compound	symmetry	functional	remark	energy of mixing from Ti3Te2 and Ti3Se2 in the I4/mmm structure [meV/atom]
Ti6Te3Se	Amm2	LDA	doubtful: it includes the strain energy of another functional's geometry	7.707